Compound  Space group  Case  Method  Remark  Final-state energy for CO$_{2}$ dissociation onto adjacent sites (r2SCAN) [eV]
In5Te  Cm  (20-1) surface  DFT-r2SCAN  on the In side of (20−1), nearest to In  0.59
In$_{5}$Se  C2/m, monoclinic  (20$\bar{1}$) surface  DFT-r2SCAN  on the In side of (20−1), nearest to In  0.70
ordered LiPd$_{2}$Ge$_{0.5}$Si$_{0.5}$  P2$_{1}$/m, monoclinic  (001) surface  DFT-r2SCAN  on (001), C next to Pd, O to Ge, Li and Pd  0.15